Calculated properties

compound & symmetry & system & functional & ionization energy [eV] \\
\hline
SrSeO4 (strontium selenate) & I41/a & (0 0 1) surface plane, 6.1 Å film & PBEsol & 7.18 \\
(1 0 0)-oriented Cd2Hg2ZnSe5 surface & I-4m2 & 6.4 Å film & r2SCAN & 5.45 \\
(1 0 0)-oriented Sr2Sb surface & I4/mmm & 4.9 Å film & HSE03 & 2.39 \\
InNbO3 & - & sheet & PBEsol & 5.52 \\
CsBi2F7 & - & (100) film, about 7 Å thick (on the ordered crystal's own axes) & MS1 & 6.59 \\
ordered Cd0.8Zn0.2S & - & (010) film, about 10 Å thick ({110} on the underlying cubic axes), with Se for the outermost S & HSEsol & 6.24 \\
BaCa3Se4 & P4/mmm & (110) surface, 9.2 Å film & PBEsol & 4.35 \\
(1 0 0)-oriented BeAs2 surface & P21/c & 8.4 Å film & PBEsol & 4.98 \\
K2NaGaAs2 & - & (010) film, about 7 Å thick & PBEsol & 2.26 \\
(1 1 0)-oriented CaNbO4 surface & P-1 & 11.2 Å film & HSE06 & 7.04 \\
Sn3S2Se4 & - & sheet & LDA & 6.23 \\
(1 0 0)-oriented RbCuO2 surface & C2/c & 15.9 Å film & HSE06 & 6.15 \\